LDA gives D022 NbAl3 (I4/mmm) a V/N of 15.3 Å3/atom.